Calculated properties

- ordered Ba0.25Sr0.75ZrO3 in Im-3m: DFT-PBE (remark: doubtful: the cell and its end members may not have kept one structure) E_mix (ref. BaZrO3 and SrZrO3, both Pm-3m) 0.916 meV atom⁻¹
- ordered Ba0.5Sr0.5ZrO3 in P4/mmm: rigid-ion Morse (force field) E_mix (ref. BaZrO3 and SrZrO3, both Pm-3m) 0.056 meV atom⁻¹
- ordered Ba0.75Sr0.25ZrO3 in Im-3m: rigid-ion Morse (force field) (remark: doubtful: the cell and its end members may not have kept one structure) E_mix (ref. BaZrO3 and SrZrO3, both Pm-3m) 0.069 meV atom⁻¹